crystal & symmetry & theory & remark & formation energy [eV/atom] \\
\hline
K$_2$CdCl$_4$ & C2/m & LDA & doubtful: it relaxed to a cell whose proportions differ from the given one's by over 8% & -1.8 \\
Bi4Se4I3Br & Cm & PET-OMat-S+D3(BJ) (machine-learned potential) & - & -0.6 \\
Cu3Au-type Pt$_3$In & - & RPA@r²SCAN & - & -0.4 \\
ZrZnBi & I4/mmm & HSE06 & - & -0.3 \\
MgZnSeS & I4$_1$md & LDA & doubtful: it includes the strain energy of another functional's geometry & -0.9 \\
CuHg2GaS4 & I-4 & r2SCAN & - & -0.5 \\
SrAg$_2$SiS$_3$Se & P1 & r²SCAN+SOC & - & -1.0 \\
CuSbS & Pnma & PET-OMAD-S (machine-learned potential) & - & -0.2 \\
ScSH & P$\bar{6}$m2 & PET-OMat-S (machine-learned potential) & - & -1.4 \\
In2Al2GaSb4As & Imm2 & HSE06 & doubtful: it includes the strain energy of another functional's geometry & -0.3 \\
KRb3Sr4Bi2As2 & Imm2 & r²SCAN+SOC & - & -0.9 \\
MgB2C2 & I4/mcm & PET-OMAD-S (machine-learned potential) & - & 0.0 \\
CsKSeF$_6$ & P312 & r2SCAN & - & -2.4 \\
TaNb3Co4Si4 & P-43m & LDA & - & -0.7 \\
SiSn & Cm & r²SCAN-L & doubtful: it includes the strain energy of another functional's geometry & 0.5 \\
InAl$_7$N$_5$As$_2$P & Pm & PBEsol & - & -0.6 \\
MoGaB$_4$ & Immm & LDA & doubtful: it includes the strain energy of another functional's geometry & 0.0 \\
NaLuBi2O6 & R3 & r²SCAN+D3(BJ)-ATM & - & -1.9 \\
Mo$_2$RhNi & Pmmm & r2SCAN & - & -0.1 \\
NbZr$_3$Ti$_2$N$_6$ & P$\bar{3}$m1 & N12 & - & -1.5 \\
PbReF$_6$ & R$\bar{3}$ & BEEF-vdW & doubtful: it includes the strain energy of another functional's geometry & -2.3 \\
SrAgO$_2$ & P4/mmm & BEEF-vdW & - & -1.6 \\
WIrRh$_2$ & Cmcm & BEEF-vdW & - & -0.3 \\
MgCd2ZnSe4 & R3m & r2SCAN & - & -0.9 \\